Computed values

With WC, we obtain for CaPtGeSi₂ in Fmm2, #42 an electronic density of states near the Fermi level (within about 0.4 eV) of 0.292 states/eV per atom.

Calculations on In4GaP2Sb3 in R3m with PBEsol yield a volume of 29.6 Å3/atom.

Calculations on TaNbAg in P4/nmm, #129 with PBEsol yield an intrinsic resistivity at 300 K of 19.9 uOhm cm.

Calculations on ZrSi in F-43m with HSE06 yield a calculated Eg^dir of 0.447 eV.

Calculations on BaLuO₆I in P312, #149 (+1% biaxial strain parallel to (0001)) with PBEsol yield an E(ε) − E(0) of 2.132 meV/atom and a ⟨σ∥⟩ (tension positive) of 2.085 GPa.

Calculations on BeAu2SiTe4 in I-4 (on the lattice of BeAg2SiTe4) with revPBE0 yield a calculated Eg^dir of 1.500 eV.

Calculations on rhombohedral lanthanum ferrite (-3% axial strain in the [0001] direction) with r2SCAN (remark: doubtful: the average over energy may be far from the value at the Fermi level itself, and can even change the other way) yield an electronic density of states near the Fermi level (within about 0.2 eV) of 0.225 states/eV per atom.

With vdW-DF-cx, we obtain for Nb₃WO₈ in Pm-3m, #221 (+1.6% axial strain in the [111] direction) an electronic density of states near the Fermi level (within about 0.4 eV) of 1.067 states/eV per atom, an E(ε) − E(0) of 0.960 meV/atom and a σ_uniaxial (tensile > 0) of 2.382 GPa.